Formula  Case  Method  Remark  Result
Si0.5Ge0.5(100)-(2×1), with one H on each dimer atom  etch step (*Ge)(*Si)Si(OH)2 + H2O(g) + H2O(g) → (*Si)Si(OH)3 + *GeH + H2O(g) (H2O breaking the Si-Ge back bond, with a second H2O as the proton's relay; once the site has reacted with 1 H2O), at the Si that starts bonded to O at 1.64, O at 1.65, Si at 2.36 and Ge at 2.40 Å, whose 2.40 Å bond breaks, 1.22 nm² cell  transition-state theory on RPBE//r2SCAN+rVV10  r2SCAN+rVV10 missed its lab check on barriers; one random arrangement of the alloy  log10(k/s⁻¹) for barrier crossing from the adsorbed state at 25 °C -15.2; log10(k/s⁻¹) for barrier crossing from the adsorbed state at 250 °C -3.8; log10(k/s⁻¹) for barrier crossing from the adsorbed state at 600 °C 2.2
Ge(100)-(2×1), with one SH and one H on each dimer, and every SH on the same side of the row  etch step (*Ge)2(*GeH)Ge(SH) + HF(g) + H2O(g) → (*Ge)2(*GeH)GeF + H2O(g) + H2S(g) (HF replacing SH, with H2O as the proton's relay), at a site where one Ge atom starts bonded to S at 2.26, Ge at 2.45, Ge at 2.46, Ge at 2.50 Å, 1.28 nm² cell  transition-state theory on ωB97M-V//r2SCAN+rVV10  r2SCAN+rVV10 missed its lab check on barriers  log10(k/s⁻¹) from the adsorbed state at 25 °C -9.4; log10(k/s⁻¹) from the adsorbed state at 250 °C -0.4; log10(k/s⁻¹) from the adsorbed state at 600 °C 4.4
non-crystalline SiO<sub>2</sub> bearing 4.1 surface OH groups per nm²  reaction O-H* + O-Sn(OMe)3* → (O)2Sn(OMe)2* + MeOH (later ligand exchange; following O-H* + Sn(OMe)4 → O-Sn(OMe)3* + MeOH; the grafted Sn is bonded to one O and one OH of the surface), in-plane supercell area of 1.45 nm²  transition-state theory on HSE06-D3(BJ)//r2SCAN+rVV10  r2SCAN+rVV10 missed its lab check on barriers; one patch of a glass that a learned potential made; the products lie above the transition state  base-10 logarithm of the rate constant in s⁻¹ for crossing the activation barrier at 100 °C 5.7; base-10 logarithm of the rate constant in s⁻¹ for crossing the activation barrier at 200 °C 7.2; base-10 logarithm of the rate constant in s⁻¹ for crossing the activation barrier at 300 °C 8.1; base-10 logarithm of the rate constant in s⁻¹ for crossing the activation barrier at 400 °C 8.8
amorphous Al<sub>2</sub>O<sub>3</sub> (7.2 F nm⁻²)  ligand transfer F* + Ga(NMe2)3 → NMe2* + GaF(NMe2)2, which hands NMe2 to a top Al atom (originally bonded to 2 O and 2 F), surface area of 1.11 nm² per cell  transition-state theory on ωB97M-V//r2SCAN+rVV10  r2SCAN+rVV10 missed its lab check on barriers; a higher saddle may lie on the way; one patch of a glass that a learned potential made; the products lie above the transition state; the surface is metastable, as it has a lower form  log10(k/s⁻¹) from the adsorbed state at 150 °C -1.8; log10(k/s⁻¹) from the adsorbed state at 250 °C 0.7; log10(k/s⁻¹) from the adsorbed state at 350 °C 2.4
β-Si<sub>3</sub>N<sub>4</sub>(0001) surface with 6.0 NH<sub>2</sub>/nm² and 6.0 NH/nm²  reaction N-Zr(NEtMe)3* + NH3 + NH3 → N-Zr(NH2)(NEtMe)2* + HNEtMe + NH3 (co-reactant's ligand exchange; following N-H* + Zr(NEtMe)4 → N-Zr(NEtMe)3* + HNEtMe; the grafted Zr is bonded to one NH and one NH2 of the surface), in-plane supercell area of 1.50 nm²  transition-state theory on r2SCAN+rVV10  this method missed its lab check on barriers; a higher saddle may lie on the way  log10(k/s⁻¹) from the adsorbed state at 100 °C -3.1; log10(k/s⁻¹) from the adsorbed state at 200 °C 0.0; log10(k/s⁻¹) from the adsorbed state at 300 °C 2.0; log10(k/s⁻¹) from the adsorbed state at 400 °C 3.4
2×1-reconstructed Si(001) with all other surface sites terminated by H  reaction GeCl3* + H* → GeCl2* + HCl(g) (elimination from an adsorbed fragment; the group's Cl leaves with the other site's H) at the two atoms of one dimer (Si-GeCl3 and Si-H), in-plane supercell area of 2.36 nm²  transition-state theory on HSE06-D3(BJ)//r2SCAN+rVV10 with a ωB97M-V cluster correction  not checked against measurements; the products lie above the transition state; the saddle may be that of another motion  base-10 logarithm of the rate constant in s⁻¹ for crossing the activation barrier at 400 °C -7.6; base-10 logarithm of the rate constant in s⁻¹ for crossing the activation barrier at 600 °C -2.6; base-10 logarithm of the rate constant in s⁻¹ for crossing the activation barrier at 800 °C 0.6; base-10 logarithm of the rate constant in s⁻¹ for crossing the activation barrier at 1000 °C 2.8